the second intermediate in the aqueous cleavage of the Ge-O bond of Ge(OH)-OGeOH (a cluster model of GeO) by H2O2 (keeping its O-O bond) (3 further explicit waters, etchant at 1 mol/L, associative path; at this point: adduct) was studied in ωB97M-V/SMD//B3LYP-D4, where its WBI of the Ge–O bond to the leaving group equals 0.43, its IAO-derived charge of the germanium center equals 0.85 e and its intrinsic atomic orbital (IAO) charge of the departing oxygen equals -0.76 e.

the first transition state in the aqueous cleavage of the Ge-O bond of Ge(OH)3-OGe(OH)3 (a cluster model of GeO2) by HF2⁻ (no further explicit waters, etchant at 1 mol/L, associative path; at this point: Ge-F forms) was studied in ωB97M-V/SMD//B3LYP-D4, where its WBI of the Ge–O bond to the leaving group equals 0.71, its IAO-derived charge of the germanium center equals 1.75 e, its intrinsic atomic orbital (IAO) charge of the departing oxygen equals -0.94 e and its Wiberg bond index of the forming Ge–F bond equals 0.20.

Within ωB97M-V/SMD//B3LYP-D4, the second transition state in the aqueous cleavage of the Ge-O bond of Ge(OH)F2-OSiH3 (a cluster model of SiGe's oxide) by HF2⁻ (3 further explicit waters, etchant at 1 mol/L, associative path; at this point: Ge-F forms and H transfer) is found to have a WBI of the Ge–O bond to the leaving group of 0.64, an IAO-derived charge of the germanium center of 1.83 e, an intrinsic atomic orbital (IAO) charge of the departing oxygen of -0.97 e and a Wiberg bond index of the forming Ge–F bond of 0.11.

Within ωB97M-V/SMD//B3LYP-D4, the second transition state in the aqueous cleavage of the Ge-O bond of GeH3-OH by OH⁻ (3 further explicit waters, etchant at 1 mol/L, associative path; at this point: Ge-O breaks and H transfer) is found to have a WBI of the Ge–O bond to the leaving group of 0.24, an IAO-derived charge of the germanium center of 0.79 e and an intrinsic atomic orbital (IAO) charge of the departing oxygen of -0.85 e.

Within ωB97M-V/SMD//B3LYP-D4, the first intermediate (IM1) of the aqueous Ge(OH)-OGeOH + HF reaction (Ge–O cleavage, GeO cluster model) (3 further explicit waters, etchant at 1 mol/L, associative path; at this point: adduct) is found to have a WBI of the Ge–O bond to the leaving group of 0.70, an IAO-derived charge of the germanium center of 0.90 e, an intrinsic atomic orbital (IAO) charge of the departing oxygen of -0.89 e and a Ge-F Wiberg bond order (new bond) of 0.59.

Within ωB97M-V/SMD//B3LYP-D4, the first transition state in the aqueous cleavage of the Ge-O bond of Ge(OH)3-OH by water (3 further explicit waters, in pure water, associative path; at this point: Ge-O forms) is found to have a WBI of the Ge–O bond to the leaving group of 0.72, an IAO-derived charge of the germanium center of 1.76 e, an intrinsic atomic orbital (IAO) charge of the departing oxygen of -0.84 e and a Wiberg bond index of the forming Ge–O bond of 0.17.

Within ωB97M-V/SMD//B3LYP-D4, the third transition state in the aqueous cleavage of the Ge-O bond of GeF3-OSi(OH)3 (a cluster model of a silicate of Ge) by HF (3 further explicit waters, etchant at 1 mol/L, associative path; at this point: H transfer) is found to have a WBI of the Ge–O bond to the leaving group of 0.45, an IAO-derived charge of the germanium center of 1.87 e and an intrinsic atomic orbital (IAO) charge of the departing oxygen of -0.88 e.

Within ωB97M-V/SMD//B3LYP-D4, the second transition state in the aqueous cleavage of the Ge-O bond of Ge(OH)3-OH by HF with H3O⁺ (3 further explicit waters, etchant at 1 mol/L, its parts already together, associative path; at this point: Ge-O breaks) is found to have a WBI of the Ge–O bond to the leaving group of 0.09, an IAO-derived charge of the germanium center of 1.83 e and an intrinsic atomic orbital (IAO) charge of the departing oxygen of -0.77 e.